Relaxed structures from a DFT study of an adlayer of AlF on Rh(100)

They can include metastable forms and reference structures, such as a clean host or a free molecule. Learned potentials proposed many of the starting structures, and made any amorphous part.

A slab (Al16F16Rh80), relaxed in rev-vdW-DF2 with the first 48 atoms held:
112
Lattice="10.7803 0 0 0 10.7803 0 0 0 25" pbc="T T F"
Rh 0 0 6
Rh 2.695 0 6
Rh 5.39 0 6
Rh 8.085 0 6
Rh 0 2.695 6
Rh 2.695 2.695 6
Rh 5.39 2.695 6
Rh 8.085 2.695 6
Rh 0 5.39 6
Rh 2.695 5.39 6
Rh 5.39 5.39 6
Rh 8.085 5.39 6
Rh 0 8.085 6
Rh 2.695 8.085 6
Rh 5.39 8.085 6
Rh 8.085 8.085 6
Rh 1.347 1.347 7.906
Rh 4.043 1.347 7.906
Rh 6.738 1.347 7.906
Rh 9.433 1.347 7.906
Rh 1.347 4.043 7.906
Rh 4.043 4.043 7.906
Rh 6.738 4.043 7.906
Rh 9.433 4.043 7.906
Rh 1.347 6.738 7.906
Rh 4.043 6.738 7.906
Rh 6.738 6.738 7.906
Rh 9.433 6.738 7.906
Rh 1.347 9.433 7.906
Rh 4.043 9.433 7.906
Rh 6.738 9.433 7.906
Rh 9.433 9.433 7.906
Rh 0 0 9.811
Rh 2.695 0 9.811
Rh 5.39 0 9.811
Rh 8.085 0 9.811
Rh 0 2.695 9.811
Rh 2.695 2.695 9.811
Rh 5.39 2.695 9.811
Rh 8.085 2.695 9.811
Rh 0 5.39 9.811
Rh 2.695 5.39 9.811
Rh 5.39 5.39 9.811
Rh 8.085 5.39 9.811
Rh 0 8.085 9.811
Rh 2.695 8.085 9.811
Rh 5.39 8.085 9.811
Rh 8.085 8.085 9.811
Rh 1.347 1.347 11.736
Rh 4.029 1.347 11.705
Rh 6.743 1.347 11.711
Rh 9.448 1.348 11.71
Rh 1.343 4.04 11.741
Rh 4.029 4.041 11.708
Rh 6.738 4.041 11.71
Rh 9.447 4.044 11.705
Rh 1.352 6.738 11.734
Rh 4.031 6.738 11.708
Rh 6.739 6.738 11.707
Rh 9.447 6.738 11.707
Rh 1.343 9.435 11.741
Rh 4.029 9.434 11.708
Rh 6.738 9.434 11.71
Rh 9.447 9.432 11.705
Rh 8.121 5.391 13.649
Rh 8.121 8.085 13.649
Rh 2.691 0 13.693
Rh 8.135 0.004 13.653
Rh 10.763 0.012 13.7
Rh 2.691 2.696 13.693
Rh 5.348 2.704 13.654
Rh 8.135 2.691 13.653
Rh 10.763 2.683 13.701
Rh 0.002 5.391 13.696
Rh 2.703 5.389 13.701
Rh 5.358 5.39 13.652
Rh 0.002 8.085 13.696
Rh 2.703 8.086 13.701
Rh 5.358 8.085 13.652
Rh 5.348 10.772 13.654
Al 6.701 1.347 15.098
Al 6.754 4.044 15.145
Al 6.736 6.738 15.147
Al 6.753 9.431 15.145
Al 1.361 4.04 15.348
Al 1.36 9.436 15.348
Al 1.296 1.347 15.352
Al 4.033 1.347 15.363
Al 4.099 4.043 15.404
Al 9.427 4.053 15.374
Al 1.347 6.738 15.352
Al 4.079 6.738 15.391
Al 9.391 6.738 15.385
Al 4.098 9.433 15.403
Al 9.426 9.423 15.374
Al 9.208 1.348 15.608
F 1.379 0.003 16.642
F 7.505 1.348 16.639
F 1.38 2.693 16.642
F 1.344 5.388 16.644
F 9.388 5.4 16.646
F 1.344 8.087 16.645
F 9.388 8.075 16.646
F 4.078 0.019 16.653
F 4.078 2.676 16.653
F 9.542 2.785 16.706
F 4.069 5.392 16.66
F 4.069 8.084 16.66
F 9.542 10.691 16.706
F 6.601 3.932 16.814
F 6.756 6.738 16.822
F 6.604 9.544 16.815

A slab (Al16F16Rh80), relaxed in rev-vdW-DF2 with the first 48 atoms held:
112
Lattice="10.7803 0 0 0 10.7803 0 0 0 25" pbc="T T F"
Rh 0 0 6
Rh 2.695 0 6
Rh 5.39 0 6
Rh 8.085 0 6
Rh 0 2.695 6
Rh 2.695 2.695 6
Rh 5.39 2.695 6
Rh 8.085 2.695 6
Rh 0 5.39 6
Rh 2.695 5.39 6
Rh 5.39 5.39 6
Rh 8.085 5.39 6
Rh 0 8.085 6
Rh 2.695 8.085 6
Rh 5.39 8.085 6
Rh 8.085 8.085 6
Rh 1.347 1.347 7.906
Rh 4.043 1.347 7.906
Rh 6.738 1.347 7.906
Rh 9.433 1.347 7.906
Rh 1.347 4.043 7.906
Rh 4.043 4.043 7.906
Rh 6.738 4.043 7.906
Rh 9.433 4.043 7.906
Rh 1.347 6.738 7.906
Rh 4.043 6.738 7.906
Rh 6.738 6.738 7.906
Rh 9.433 6.738 7.906
Rh 1.347 9.433 7.906
Rh 4.043 9.433 7.906
Rh 6.738 9.433 7.906
Rh 9.433 9.433 7.906
Rh 0 0 9.811
Rh 2.695 0 9.811
Rh 5.39 0 9.811
Rh 8.085 0 9.811
Rh 0 2.695 9.811
Rh 2.695 2.695 9.811
Rh 5.39 2.695 9.811
Rh 8.085 2.695 9.811
Rh 0 5.39 9.811
Rh 2.695 5.39 9.811
Rh 5.39 5.39 9.811
Rh 8.085 5.39 9.811
Rh 0 8.085 9.811
Rh 2.695 8.085 9.811
Rh 5.39 8.085 9.811
Rh 8.085 8.085 9.811
Rh 1.332 1.346 11.709
Rh 4.039 1.346 11.712
Rh 6.753 1.349 11.703
Rh 9.43 1.345 11.741
Rh 1.335 4.043 11.706
Rh 4.043 4.042 11.709
Rh 6.754 4.043 11.706
Rh 9.441 4.04 11.739
Rh 1.331 6.737 11.706
Rh 4.042 6.738 11.709
Rh 6.75 6.737 11.706
Rh 9.425 6.74 11.739
Rh 1.333 9.431 11.703
Rh 4.046 9.434 11.712
Rh 6.753 9.434 11.709
Rh 9.435 9.435 11.741
Rh 5.438 2.708 13.648
Rh 2.647 8.073 13.648
Rh 0.007 0.007 13.696
Rh 2.635 0.009 13.658
Rh 0.022 2.682 13.704
Rh 2.65 2.691 13.655
Rh 8.097 2.697 13.693
Rh 0.002 5.388 13.698
Rh 2.661 5.388 13.651
Rh 5.425 5.392 13.651
Rh 8.083 5.392 13.699
Rh 5.436 8.089 13.655
Rh 8.063 8.098 13.704
Rh 10.769 8.084 13.693
Rh 5.45 10.771 13.658
Rh 8.078 10.773 13.696
Al 4.091 1.351 15.086
Al 4.032 4.043 15.143
Al 4.053 6.737 15.143
Al 3.994 9.43 15.086
Al 9.427 4.04 15.349
Al 9.439 6.74 15.349
Al 9.492 1.345 15.351
Al 6.766 1.366 15.359
Al 1.364 4.041 15.381
Al 6.693 4.053 15.388
Al 1.393 6.727 15.388
Al 6.721 6.74 15.381
Al 1.319 9.414 15.359
Al 9.373 9.435 15.351
Al 1.573 1.333 15.591
Al 6.512 9.448 15.591
F 9.433 0 16.641
F 3.339 1.275 16.65
F 6.691 2.706 16.646
F 9.411 2.691 16.643
F 9.433 5.39 16.644
F 1.394 8.075 16.646
F 9.454 8.089 16.643
F 4.746 9.506 16.65
F 6.824 0.102 16.704
F 1.276 2.756 16.709
F 1.388 5.39 16.652
F 6.697 5.391 16.652
F 6.809 8.024 16.709
F 1.261 10.678 16.704
F 4.106 3.958 16.819
F 3.98 6.822 16.819

A slab (Rh80), relaxed in rev-vdW-DF2 with the first 48 atoms held:
80
Lattice="10.7803 0 0 0 10.7803 0 0 0 25" pbc="T T F"
Rh 0 0 6
Rh 2.695 0 6
Rh 5.39 0 6
Rh 8.085 0 6
Rh 0 2.695 6
Rh 2.695 2.695 6
Rh 5.39 2.695 6
Rh 8.085 2.695 6
Rh 0 5.39 6
Rh 2.695 5.39 6
Rh 5.39 5.39 6
Rh 8.085 5.39 6
Rh 0 8.085 6
Rh 2.695 8.085 6
Rh 5.39 8.085 6
Rh 8.085 8.085 6
Rh 1.347 1.347 7.906
Rh 4.043 1.347 7.906
Rh 6.738 1.347 7.906
Rh 9.433 1.347 7.906
Rh 1.347 4.043 7.906
Rh 4.043 4.043 7.906
Rh 6.738 4.043 7.906
Rh 9.433 4.043 7.906
Rh 1.347 6.738 7.906
Rh 4.043 6.738 7.906
Rh 6.738 6.738 7.906
Rh 9.433 6.738 7.906
Rh 1.347 9.433 7.906
Rh 4.043 9.433 7.906
Rh 6.738 9.433 7.906
Rh 9.433 9.433 7.906
Rh 0 0 9.811
Rh 2.695 0 9.811
Rh 5.39 0 9.811
Rh 8.085 0 9.811
Rh 0 2.695 9.811
Rh 2.695 2.695 9.811
Rh 5.39 2.695 9.811
Rh 8.085 2.695 9.811
Rh 0 5.39 9.811
Rh 2.695 5.39 9.811
Rh 5.39 5.39 9.811
Rh 8.085 5.39 9.811
Rh 0 8.085 9.811
Rh 2.695 8.085 9.811
Rh 5.39 8.085 9.811
Rh 8.085 8.085 9.811
Rh 1.347 1.347 11.734
Rh 4.042 1.347 11.733
Rh 6.738 1.348 11.733
Rh 9.432 1.347 11.734
Rh 1.347 4.043 11.734
Rh 4.042 4.043 11.734
Rh 6.737 4.042 11.733
Rh 9.432 4.042 11.733
Rh 1.348 6.738 11.733
Rh 4.042 6.737 11.734
Rh 6.738 6.737 11.735
Rh 9.432 6.738 11.733
Rh 1.347 9.433 11.734
Rh 4.043 9.433 11.733
Rh 6.737 9.433 11.733
Rh 9.432 9.433 11.734
Rh 0.001 -0.001 13.556
Rh 2.696 0 13.556
Rh 5.391 0 13.556
Rh 8.087 0.001 13.557
Rh 0.001 2.695 13.556
Rh 2.696 2.695 13.556
Rh 5.391 2.695 13.556
Rh 8.087 2.695 13.556
Rh 0 5.389 13.556
Rh 2.695 5.39 13.556
Rh 5.39 5.389 13.556
Rh 8.086 5.39 13.556
Rh 0.001 8.084 13.556
Rh 2.696 8.085 13.556
Rh 5.391 8.085 13.556
Rh 8.087 8.085 13.556
